Calculated properties

## Ta2CoAl3 in R-3m, at 10 GPa
DFT-r2SCAN results
ΔV/V$_0$: -4.734 %

## tetragonal Cu$_3$Au$_2$ in I4/mmm, at 3 GPa
DFT-r2SCAN results
ΔV/V$_0$: -1.825 %

## tetragonal MnCu$_4$Se$_4$ in I-42m, at 8 GPa
DFT-r2SCAN results
ΔV/V$_0$: -8.968 %

## trigonal Sn$_3$Se$_4$Te$_2$ in P3m1, at 1 GPa
r²SCAN+D3(BJ) results
ΔV/V$_0$: -3.150 %